| Compound | System | Theory | Remark | Result |
|---|---|---|---|---|
| clean Si(001) 2×1 surface terminated by two atomic layers of Ge | neutral N atom on Si's site, 2.36 nm² cell | rev-vdW-DF2//r²SCAN+rVV10 | r2SCAN+rVV10 missed its lab check; includes a rearrangement of the surface | segregation energy to the 3rd atomic layer from the 9th, under a dimer row (negative = energetically favored) -1.08 eV; energy of the atom in the fourth layer between the dimer rows relative to the ninth layer -0.22 eV; energy of the atom in the fourth layer under a dimer row relative to the ninth layer -1.07 eV; layer-9-to-layer-6 segregation energy, negative values favour segregation -0.07 eV |
| H-terminated Si(001)-(2×1) under −1.5% in-plane strain | neutral Te atom on Si's site, 2.29 nm² cell | HSE06-D3(BJ)//r²SCAN+rVV10 | r2SCAN+rVV10 missed its lab check; includes a rearrangement of the surface; its electronic state is in doubt | segregation energy to the 3rd atomic layer from the 9th, under a dimer row (negative = energetically favored) -0.53 eV |
| clean Si(001)-2×1, with its top layer of P | neutral N atom on Si's site, 2.36 nm² cell | RPBE//r²SCAN+rVV10 | r2SCAN+rVV10 missed its lab check; includes a rearrangement of the surface | segregation energy to the 3rd atomic layer from the 9th, under a dimer row (negative = energetically favored) -0.86 eV; energy of the atom in the fourth layer between the dimer rows relative to the ninth layer 0.26 eV; energy of the atom in the fourth layer under a dimer row relative to the ninth layer -0.46 eV; layer-9-to-layer-6 segregation energy, negative values favour segregation 0.04 eV |